Computed values

crystal, case, method, remark, lattice strain along a if the cell were freed [%], lattice strain along b if the cell were freed [%], lattice strain along c if the cell were freed [%], linear lattice strain per dopant density [Å³], computed change in the band gap from the dopants' lattice strain alone [eV]
MgZnO2 (Pmc21) with H on 3.12% of the O sites (1.3×10²¹ cm⁻³), "ordered alloy, periodic array of neutral dopants, site beside 2 Mg and 2 Zn, at the undoped r2SCAN lattice, site symmetry m", r²SCAN, "not checked against measurements; another form is close in energy, and other methods may prefer it", 0.180, 0.281, 0.246, 1.78, -0.024